DFT results

According to rev-vdW-DF2, the reaction CH3* + O* → CH2* + OH* on Ir(111) has a C-H separation at the saddle point for the dissociating bond of 1.40 angstrom, a r(H···O) of the newly forming bond in the transition structure of 1.21 angstrom, an absolute value of the transition-state imaginary frequency, frozen slab of 1474 1/cm, a net Bader charge of the adsorbate at the transition state of -0.65 e and a ΔE_ZPE‡ for the forward reaction of -0.16 eV.
According to transition-state theory on r2SCAN+rVV10, the reaction O-GaMe2* + H2O → O-GaMe(OH)* + CH4 (co-reactant's ligand exchange; following O-H* + GaMe3 → O-GaMe2* + CH4; the grafted Ga is bonded to one O and one OH of the surface) on hydroxylated β-Ga₂O₃ substrate, (010) face, OH site density 5.8 nm^-2 (terminal) and 5.8 nm^-2 (bridging) (cell cross-section 1.37 nm² parallel to the surface) (remark: this method missed its lab check on barriers) has a log10 of the number of barrier crossings per second per free site from the gas at 1 Torr, 200 °C of 2.6, a log10 of the number of barrier crossings per second per free site from the gas at 1 Torr, 300 °C of 2.4, a log10 of the number of barrier crossings per second per free site from the gas at 1 Torr, 400 °C of 2.3, a log10 of the rate coefficient in s⁻¹ for crossing the barrier out of the adsorbed state at 100 °C of 2.3, a log10 of the rate coefficient in s⁻¹ for crossing the barrier out of the adsorbed state at 200 °C of 4.5 and a log10 of the rate coefficient in s⁻¹ for crossing the barrier out of the adsorbed state at 300 °C of 5.9.